Within DFT (PBE), tetragonal Si4Ge3C [P-42m] (at a (001) biaxial strain of -3%) is found to have an electronic DOS in a window of about ±0.4 eV centered on the Fermi energy of 0.120 states/eV per atom.